Calculated properties

combined attack of HF and H3O⁺ on a Hf(OH)3-OHf(OH)3 cluster representing HfO2 with Hf–O bond rupture in aqueous medium, 3 further explicit waters, etchant at 1 mol/L, its parts already together, a path on which the metal first binds the new group | ωB97M-V/SMD//B3LYP-D4 (remark: this method missed its lab check; the change with temperature is unreliable; the metal has fewer neighbors than in many solids, so may react far more easily than its film; the metal may hold too few waters; ωB97M-V's barriers on metals are below measured ones; forms with a further bridge, which can be much lower, were left out) | activation free energy at 80 °C (largest rise from the reactants or any earlier minimum): 52.1 kJ/mol | log10 k (Eyring, per bond, k in s⁻¹, 80 °C, 1 M preassociated etchant): 5.2
aqueous Ge(OGeH3)(OH)2-OGeH3 + H2O2 reaction (Ge–O cleaved, etchant O–O bond preserved, GeO2 cluster model), 3 further explicit waters, etchant at 1 mol/L, associative path | ωB97M-V/SMD//B3LYP-D4 (remark: this method missed its lab check; the change with temperature is unreliable) | activation free energy at 80 °C (largest rise from the reactants or any earlier minimum): 70.1 kJ/mol | log10 of the Eyring rate constant per bond (s⁻¹) at 80 °C and 1 M etchant: 2.5
the aqueous cleavage of the Sc-O bond of Sc(OH)2(H2O)-OSc(OH)2(H2O) (a cluster model of Sc2O3) by acid hydrolysis with H3O⁺, 3 further explicit waters, etchant at 1 mol/L, hydrolysis | ωB97M-V/SMD//B3LYP-D4 (remark: this method missed its lab check; the change with temperature is unreliable; the metal has fewer neighbors than in many solids, so may react far more easily than its film; the metal may hold too few waters; ωB97M-V's barriers on metals are below measured ones; forms with a further bridge, which can be much lower, were left out) | activation free energy at 80 °C (largest rise from the reactants or any earlier minimum): 51.6 kJ/mol | log10 of the Eyring rate constant per bond (s⁻¹) at 80 °C and 1 M etchant: 5.2 | activation free energy at 160 °C (largest rise from the reactants or any earlier minimum): 54.3 kJ/mol | log10 of the Eyring rate constant per bond (s⁻¹) at 160 °C and 1 M etchant: 6.4
Si-O bond breaking by H2PO4⁻ in the water-solvated Si(CH3)2(OH)-OSi(OH)3 cluster model of a low-permittivity organosilicate, 3 further explicit waters, etchant at 1 mol/L, associative path | ωB97M-V/SMD//B3LYP-D4 (remark: this method missed its lab check; the change with temperature is unreliable; a lower path may exist) | activation free energy at 80 °C (largest rise from the reactants or any earlier minimum): 104.9 kJ/mol | log10 of the Eyring rate constant per bond (s⁻¹) at 80 °C and 1 M etchant: -2.7 | activation free energy at 160 °C (largest rise from the reactants or any earlier minimum): 122.1 kJ/mol | log10 of the Eyring rate constant per bond (s⁻¹) at 160 °C and 1 M etchant: -1.8
aqueous Ti(OH)2F-OTi(OH)3 + HCl reaction (Ti–O cleavage, TiO2 cluster model), 3 further explicit waters, etchant at 1 mol/L, its parts already together, a path on which the metal first binds the new group | ωB97M-V/SMD//B3LYP-D4 (remark: this method missed its lab check; the change with temperature is unreliable; a lower path may exist; the metal has fewer neighbors than in many solids, so may react far more easily than its film; the metal may hold too few waters; ωB97M-V's barriers on metals are below measured ones; forms with a further bridge, which can be much lower, were left out) | activation free energy at 80 °C (largest rise from the reactants or any earlier minimum): 41.7 kJ/mol | log10 k (Eyring, per bond, k in s⁻¹, 80 °C, 1 M preassociated etchant): 6.7
aqueous Zr(OH)2F-OZr(OH)3 + HF reaction (Zr–O cleavage, ZrO2 cluster model), 3 further explicit waters, etchant at 1 mol/L, a path on which the metal first binds the new group | ωB97M-V/SMD//B3LYP-D4 (remark: this method missed its lab check; the change with temperature is unreliable; the metal has fewer neighbors than in many solids, so may react far more easily than its film; the metal may hold too few waters; ωB97M-V's barriers on metals are below measured ones; forms with a further bridge, which can be much lower, were left out) | activation free energy at 80 °C (largest rise from the reactants or any earlier minimum): 61.6 kJ/mol | log10 of the Eyring rate constant per bond (s⁻¹) at 80 °C and 1 M etchant: 3.7
H3PO4-aided aqueous reaction of water with the SiO2 model cluster SiF3-OSi(OSiH3)3 that breaks the Si–O bond, 3 further explicit waters, etchant at 1 mol/L, associative path | ωB97M-V/SMD//B3LYP-D4 (remark: this method missed its lab check; the change with temperature is unreliable) | activation free energy at 80 °C (largest rise from the reactants or any earlier minimum): 43.4 kJ/mol | log10 of the Eyring rate constant per bond (s⁻¹) at 80 °C and 1 M etchant: 6.4 | activation free energy at 160 °C (largest rise from the reactants or any earlier minimum): 61.1 kJ/mol | log10 of the Eyring rate constant per bond (s⁻¹) at 160 °C and 1 M etchant: 5.6
the aqueous cleavage of the Si-N bond of Si(OH)2F-NHSiH3 (a cluster model of silicon nitride) by water (helped by NH3), 3 further explicit waters, etchant at 1 mol/L, associative path | ωB97M-V/SMD//B3LYP-D4 (remark: this method missed its lab check; the change with temperature is unreliable; ωB97M-V's Si-N barriers are far below those from measured etch rates) | activation free energy at 80 °C (largest rise from the reactants or any earlier minimum): 47.1 kJ/mol | log10 of the Eyring rate constant per bond (s⁻¹) at 80 °C and 1 M etchant: 5.9
Si-B bond breaking in the B-doped Si model anion SiF3-BH3⁻ by HF2⁻ in aqueous solution, 3 further explicit waters, etchant at 1 mol/L, associative path | ωB97M-V/SMD//B3LYP-D4 (remark: this method missed its lab check; the change with temperature is unreliable; continuum solvation is poor at so high a charge) | activation free energy at 80 °C (largest rise from the reactants or any earlier minimum): 116.6 kJ/mol | log10 of the Eyring rate constant per bond (s⁻¹) at 80 °C and 1 M etchant: -4.4
aqueous oxidation of the Si-H bond of Si(SiH3)2(OH)-H (a cluster model of silicon) by H2O2 with F⁻, 3 further explicit waters, etchant at 1 mol/L, its parts already together, multistep oxidation | ωB97M-V/SMD//B3LYP-D4 (remark: this method missed its lab check; the change with temperature is unreliable) | activation free energy at 80 °C (largest rise from the reactants or any earlier minimum): 104.4 kJ/mol | log10 k (Eyring, per bond, k in s⁻¹, 80 °C, 1 M preassociated etchant): -2.6
oxidation of the Si-Ge bond in the SiGe cluster model SiF3-Ge(GeH3)3 by aqueous peracetic acid, 3 further explicit waters, etchant at 1 mol/L, multistep oxidation | ωB97M-V/SMD//B3LYP-D4 (remark: this method missed its lab check; the change with temperature is unreliable; ωB97M-V's barriers for Ge and SiGe are far above those from measured etch rates) | activation free energy at 80 °C (largest rise from the reactants or any earlier minimum): 65.8 kJ/mol | log10 of the Eyring rate constant per bond (s⁻¹) at 80 °C and 1 M etchant: 3.1
aqueous-phase reaction of OH⁻ with Si(SiH3)(OH)2-SiH3 (Si cluster model) that breaks the Si-Si bond, 4 further explicit waters, etchant at 1 mol/L, associative path | ωB97M-V/SMD//B3LYP-D4 (remark: this method missed its lab check; the change with temperature is unreliable) | activation free energy at 80 °C (largest rise from the reactants or any earlier minimum): 54.7 kJ/mol | log10 of the Eyring rate constant per bond (s⁻¹) at 80 °C and 1 M etchant: 4.8
aqueous oxidation of the Si-H bond of Si(OSiH3)2(SiH3)-H (a cluster model of silicon's native oxide) by H2SO5, 3 further explicit waters, etchant at 1 mol/L, its parts already together, multistep oxidation | ωB97M-V/SMD//B3LYP-D4 (remark: this method missed its lab check; the change with temperature is unreliable) | activation free energy at 80 °C (largest rise from the reactants or any earlier minimum): 131.8 kJ/mol | log10 k (Eyring, per bond, k in s⁻¹, 80 °C, 1 M preassociated etchant): -6.6 | activation free energy at 130 °C (largest rise from the reactants or any earlier minimum): 142.4 kJ/mol | log10 k (Eyring, per bond, k in s⁻¹, 130 °C, 1 M preassociated etchant): -5.5
the aqueous cleavage of the Si-As bond of SiH2(OH)-AsH2 (a cluster model of arsenic-doped silicon) by acid hydrolysis with H3O⁺, 3 further explicit waters, etchant at 1 mol/L, associative path | ωB97M-V/SMD//B3LYP-D4 (remark: this method missed its lab check; the change with temperature is unreliable; probably too high, as the hydronium must stay beside the bond) | activation free energy at 80 °C (largest rise from the reactants or any earlier minimum): 98.7 kJ/mol | log10 of the Eyring rate constant per bond (s⁻¹) at 80 °C and 1 M etchant: -1.7 | activation free energy at 160 °C (largest rise from the reactants or any earlier minimum): 114.2 kJ/mol | log10 of the Eyring rate constant per bond (s⁻¹) at 160 °C and 1 M etchant: -0.8
Si(NH2)2(OH)-NH2 + NH4⁺/HF2⁻ reaction in water (Si–N cleavage, silicon nitride cluster model), 3 further explicit waters, etchant at 1 mol/L, its parts already together, associative path | ωB97M-V/SMD//B3LYP-D4 (remark: this method missed its lab check; the change with temperature is unreliable; ωB97M-V's Si-N barriers are far below those from measured etch rates) | activation free energy at 80 °C (largest rise from the reactants or any earlier minimum, on or off the pathway): 27.1 kJ/mol | log10 k (Eyring, per bond, k in s⁻¹, 80 °C, 1 M preassociated etchant): 8.9
the aqueous cleavage of the Si-H bond of SiH2(OH)-H by OH⁻, 3 further explicit waters, etchant at 1 mol/L, associative path | ωB97M-V/SMD//B3LYP-D4 (remark: this method missed its lab check; the change with temperature is unreliable) | activation free energy at 80 °C (largest rise from the reactants or any earlier minimum): 57.5 kJ/mol | log10 of the Eyring rate constant per bond (s⁻¹) at 80 °C and 1 M etchant: 4.4
H2O2/F⁻-mediated oxidation of the Ge-Ge bond of GeH(GeH3)(OH)-GeH3 (cluster model for Ge) in water, 3 further explicit waters, etchant at 1 mol/L, its parts already together, one-step oxidation | ωB97M-V/SMD//B3LYP-D4 (remark: this method missed its lab check; the change with temperature is unreliable; ωB97M-V's barriers for Ge and SiGe are far above those from measured etch rates) | activation free energy at 80 °C (largest rise from the reactants or any earlier minimum): 159.5 kJ/mol | log10 k (Eyring, per bond, k in s⁻¹, 80 °C, 1 M preassociated etchant): -10.7
oxidation of the Al–Sb bond in the AlSb cluster model AlCl2(H2O)-SbH2 by H2O2 in aqueous solution, 3 further explicit waters, etchant at 1 mol/L, multistep oxidation | ωB97M-V/SMD//B3LYP-D4 (remark: this method missed its lab check; the change with temperature is unreliable; the metal has fewer neighbors than in many solids, so may react far more easily than its film; the metal may hold too few waters; ωB97M-V's barriers on metals are below measured ones) | activation free energy at 80 °C (largest rise from the reactants or any earlier minimum): 55.1 kJ/mol | log10 of the Eyring rate constant per bond (s⁻¹) at 80 °C and 1 M etchant: 4.7
aqueous reaction of water with the HfO2 model cluster Hf(OH)3-OHf(OH)3 that breaks the Hf–O bond, no further explicit waters, etchant at 1 mol/L, hydrolysis | ωB97M-V/SMD//B3LYP-D4 (remark: this method missed its lab check; the change with temperature is unreliable; the metal has fewer neighbors than in many solids, so may react far more easily than its film; the metal may hold too few waters; ωB97M-V's barriers on metals are below measured ones; forms with a further bridge, which can be much lower, were left out) | activation free energy at 80 °C (largest rise from the reactants or any earlier minimum): 53.1 kJ/mol | log10 of the pseudo-first-order Eyring rate constant per bond in s⁻¹ at 80 °C in pure water: 5.0 | activation free energy at 160 °C (largest rise from the reactants or any earlier minimum): 53.7 kJ/mol | log10 of the pseudo-first-order Eyring rate constant per bond in s⁻¹ at 160 °C in pure water: 6.5
the aqueous oxidation of the Si-Si bond of SiH(SiH3)F-SiH3 (a cluster model of silicon) by H2O2 with NH3, 3 further explicit waters, etchant at 1 mol/L, its parts already together, multistep oxidation | ωB97M-V/SMD//B3LYP-D4 (remark: this method missed its lab check; the change with temperature is unreliable) | activation free energy at 80 °C (largest rise from the reactants or any earlier minimum): 45.7 kJ/mol | log10 k (Eyring, per bond, k in s⁻¹, 80 °C, 1 M preassociated etchant): 6.1
the aqueous cleavage of the In-As bond of In(OH)2(H2O)-AsH2 (a cluster model of InAs) by water, 2 further explicit waters, in pure water, hydrolysis | ωB97M-V/SMD//B3LYP-D4 (remark: this method missed its lab check; the change with temperature is unreliable; the metal has fewer neighbors than in many solids, so may react far more easily than its film; the metal may hold too few waters; ωB97M-V's barriers on metals are below measured ones) | activation free energy at 80 °C (largest rise from the reactants or any earlier minimum): 113.6 kJ/mol | log10 of the pseudo-first-order Eyring rate constant per bond in s⁻¹ at 80 °C in pure water: -3.9 | activation free energy at 160 °C (largest rise from the reactants or any earlier minimum): 129.5 kJ/mol | log10 of the pseudo-first-order Eyring rate constant per bond in s⁻¹ at 160 °C in pure water: -2.7
aqueous reaction Si(NH2)3-NH2 + HF2⁻ (Si–N scission, SiN_x cluster model), 4 further explicit waters, etchant at 1 mol/L, associative path | ωB97M-V/SMD//B3LYP-D4 (remark: this method missed its lab check; the change with temperature is unreliable; ωB97M-V's Si-N barriers are far below those from measured etch rates) | activation free energy at 80 °C (largest rise from the reactants or any earlier minimum): 42.2 kJ/mol | log10 of the Eyring rate constant per bond (s⁻¹) at 80 °C and 1 M etchant: 6.6
the aqueous cleavage of the Si-O bond of Si(OH)3-OH by H3PO4, 1 further explicit water, etchant at 1 mol/L, associative path | ωB97M-V/SMD//B3LYP-D4 (remark: this method missed its lab check; the change with temperature is unreliable) | activation free energy at 80 °C (largest rise from the reactants or any earlier minimum): 67.6 kJ/mol | log10 of the Eyring rate constant per bond (s⁻¹) at 80 °C and 1 M etchant: 2.9 | activation free energy at 160 °C (largest rise from the reactants or any earlier minimum): 84.1 kJ/mol | log10 of the Eyring rate constant per bond (s⁻¹) at 160 °C and 1 M etchant: 2.8
reaction Ge(GeH3)(OH)2-GeH3 + HF2⁻ (Ge-Ge cleavage, aqueous, Ge cluster model), 3 further explicit waters, etchant at 1 mol/L, associative path | ωB97M-V/SMD//B3LYP-D4 (remark: this method missed its lab check; the change with temperature is unreliable; ωB97M-V's barriers for Ge and SiGe are far above those from measured etch rates) | activation free energy at 80 °C (largest rise from the reactants or any earlier minimum): 122.2 kJ/mol | log10 of the Eyring rate constant per bond (s⁻¹) at 80 °C and 1 M etchant: -5.2
acetic acid-assisted hydrolysis of the Si-N bond of Si(OH)3-N(SiH3)2 (a cluster model of silicon nitride) in aqueous solution, 3 further explicit waters, etchant at 1 mol/L, associative path | ωB97M-V/SMD//B3LYP-D4 (remark: this method missed its lab check; the change with temperature is unreliable; ωB97M-V's Si-N barriers are far below those from measured etch rates) | activation free energy at 80 °C (largest rise from the reactants or any earlier minimum): 88.9 kJ/mol | log10 of the Eyring rate constant per bond (s⁻¹) at 80 °C and 1 M etchant: -0.3
H3O⁺-assisted hydrolysis of SiH(GeH3)2–OH (a cluster mimicking SiGe) at the Si–O bond in water, 3 further explicit waters, etchant at 1 mol/L, associative path | ωB97M-V/SMD//B3LYP-D4 (remark: this method missed its lab check; the change with temperature is unreliable; probably too high, as the hydronium must stay beside the bond) | activation free energy at 80 °C (largest rise from the reactants or any earlier minimum): 64.8 kJ/mol | log10 of the Eyring rate constant per bond (s⁻¹) at 80 °C and 1 M etchant: 3.3 | activation free energy at 160 °C (largest rise from the reactants or any earlier minimum): 80.0 kJ/mol | log10 of the Eyring rate constant per bond (s⁻¹) at 160 °C and 1 M etchant: 3.3
aqueous GaF2(H2O)-OGa(OH)2(H2O) + H2O2 reaction (Ga–O cleaved, etchant O–O bond preserved, Ga2O3 cluster model), 3 further explicit waters, etchant at 1 mol/L, a path on which the metal first binds the new group | ωB97M-V/SMD//B3LYP-D4 (remark: this method missed its lab check; the change with temperature is unreliable; the metal has fewer neighbors than in many solids, so may react far more easily than its film; the metal may hold too few waters; ωB97M-V's barriers on metals are below measured ones; forms with a further bridge, which can be much lower, were left out) | activation free energy at 80 °C (largest rise from the reactants or any earlier minimum): 45.2 kJ/mol | log10 of the Eyring rate constant per bond (s⁻¹) at 80 °C and 1 M etchant: 6.2
the aqueous cleavage of the Si-H bond of Si(SiH3)F2-H (a cluster model of silicon) by OH⁻ with N(CH3)4⁺, 3 further explicit waters, etchant at 1 mol/L, its parts already together, associative path | ωB97M-V/SMD//B3LYP-D4 (remark: this method missed its lab check; the change with temperature is unreliable; another path, with a much lower barrier, may be taken instead) | activation free energy at 80 °C (largest rise from the reactants or any earlier minimum): 66.0 kJ/mol | log10 k (Eyring, per bond, k in s⁻¹, 80 °C, 1 M preassociated etchant): 3.1
acid hydrolysis of the Si-C bond of SiF3-CH2OH by H3O⁺ in water (cluster model of an as-deposited or plasma-treated low-k film), 3 further explicit waters, etchant at 1 mol/L, associative path | ωB97M-V/SMD//B3LYP-D4 (remark: this method missed its lab check; the change with temperature is unreliable; probably too high, as the hydronium must stay beside the bond) | activation free energy at 80 °C (largest rise from the reactants or any earlier minimum): 181.2 kJ/mol | log10 of the Eyring rate constant per bond (s⁻¹) at 80 °C and 1 M etchant: -13.9 | activation free energy at 160 °C (largest rise from the reactants or any earlier minimum): 198.9 kJ/mol | log10 of the Eyring rate constant per bond (s⁻¹) at 160 °C and 1 M etchant: -11.0
aqueous hydrolysis of the silicon–nitrogen bond by H2O in silicon nitride modeled as the SiF3-NHSiF3 cluster, 3 further explicit waters, in pure water, associative path | ωB97M-V/SMD//B3LYP-D4 (remark: this method missed its lab check; the change with temperature is unreliable; ωB97M-V's Si-N barriers are far below those from measured etch rates) | activation free energy at 80 °C (largest rise from the reactants or any earlier minimum): 35.4 kJ/mol | log10 of the pseudo-first-order Eyring rate constant per bond in s⁻¹ at 80 °C in pure water: 7.6 | activation free energy at 160 °C (largest rise from the reactants or any earlier minimum): 41.2 kJ/mol | log10 of the pseudo-first-order Eyring rate constant per bond in s⁻¹ at 160 °C in pure water: 8.0
aqueous reaction of water with the SiGe model cluster Ge(SiH3)3-OH that breaks the Ge–O bond, 3 further explicit waters, in pure water, direct path with no adduct | ωB97M-V/SMD//B3LYP-D4 (remark: this method missed its lab check; the change with temperature is unreliable) | activation free energy at 80 °C (largest rise from the reactants or any earlier minimum): 116.8 kJ/mol | log10 of the pseudo-first-order Eyring rate constant per bond in s⁻¹ at 80 °C in pure water: -4.4 | activation free energy at 160 °C (largest rise from the reactants or any earlier minimum): 130.7 kJ/mol | log10 of the pseudo-first-order Eyring rate constant per bond in s⁻¹ at 160 °C in pure water: -2.8
the aqueous cleavage of the Si-Ge bond of SiH3-GeH3 (a cluster model of SiGe) by F⁻ with NH4⁺, 3 further explicit waters, etchant at 1 mol/L, its parts already together, associative path | ωB97M-V/SMD//B3LYP-D4 (remark: this method missed its lab check; the change with temperature is unreliable; ωB97M-V's barriers for Ge and SiGe are far above those from measured etch rates) | activation free energy at 80 °C (largest rise from the reactants or any earlier minimum): 82.7 kJ/mol | log10 k (Eyring, per bond, k in s⁻¹, 80 °C, 1 M preassociated etchant): 0.6